Task: estimate the GGA-PBEsol result for wurtzite-stannite MgCu₂SiS₄ (under biaxial strain of +1.5% in the (001) plane, other dimensions fixed).
Answer: lowest zone-centre optic mode frequency (negative when imaginary) 59.77 1/cm, mean clamped-ion dielectric constant 6.865 and long-wavelength index of refraction (isotropic average) 2.620

Task: estimate the r2SCAN meta-GGA result for rhombohedral HgPb₃Se₃Te (R3m).
Answer: lowest zone-centre optic mode frequency (negative when imaginary) 32.26 1/cm

Q: What does GGA-PBEsol give for rhombohedral SnGe₆Pb (R3m)?
A: The lowest zone-centre optic mode frequency (negative when imaginary) is 19.33 1/cm.

Task: estimate the SevenNet-0+D3(BJ) (machine-learned potential) result for monoclinic AuNO₂F₆ (P2/m) (external pressure of 2 GPa).
Answer: lowest zone-centre optic mode frequency (negative when imaginary) -32.67 1/cm